Simulation summary

We ran HSE06 hybrid DFT on monoclinic CsF6Ge2Na (space group Pm) and found that its ⟨d_NN⟩ (Na site, 9-fold coordination) is 2.946 Å.